Calculated properties

ScTiZr in P-6m2, hexagonal was studied in r2SCAN, where its real part ε1 of the complex permittivity for 633 nm light equals 0.09 and its imaginary part of the dielectric constant at a wavelength of 633 nm equals 28.
Within r2SCAN, CGeV2 MAX phase is found to have a real part ε1 of the complex permittivity for 633 nm light of -0.25 and an imaginary part of the dielectric constant at a wavelength of 633 nm of 20.
Within r2SCAN, MgNiZn in Imma, orthorhombic is found to have a real part ε1 of the complex permittivity for 633 nm light of -2.1 and an imaginary part of the dielectric constant at a wavelength of 633 nm of 16.
Within r2SCAN, AsBiSc2Zr2 in I4mm, tetragonal is found to have a real part ε1 of the complex permittivity for 633 nm light of 1.5 and an imaginary part of the dielectric constant at a wavelength of 633 nm of 16.
Within r2SCAN, Rh2Sb in Fm-3m, cubic is found to have a real part ε1 of the complex permittivity for 633 nm light of -4.4 and an imaginary part of the dielectric constant at a wavelength of 633 nm of 21.
PdSbSe3 in P2_1/m, monoclinic was studied in r²SCAN+rVV10, where its real part ε1 of the complex permittivity for 633 nm light equals 3.9 and its imaginary part of the dielectric constant at a wavelength of 633 nm equals 23.
AuCa2P3Zn2 in P6_3/mmc, hexagonal was studied in r2SCAN, where its real part ε1 of the complex permittivity for 633 nm light equals 14 and its imaginary part of the dielectric constant at a wavelength of 633 nm equals 2.2.
Mn2RhTi3 in P4/mmm, tetragonal was studied in r2SCAN, where its real part ε1 of the complex permittivity for 633 nm light equals 5.2 and its imaginary part of the dielectric constant at a wavelength of 633 nm equals 26.